First-principles data

With LAK on r2SCAN geometries, we obtain for an O atom (bonded to 3 Ga; 2.52 Å from the defect) at an O vacancy holding one H (charge +1; as H on metal; the missing O was bonded to 2 Ga and 1 Zn; nearest metals Ga at 1.8 Å, Ga at 2.0 Å, Zn at 2.7 Å, Zn at 2.9 Å and Zn at 3.2 Å) in a-InGaZnO4 obtained at a quenching rate of 3 K ps⁻¹ (remark: such values missed their lab check; a learned potential made the glass) a quadrupole coupling C_Q of ¹⁷O of 4.56 MHz.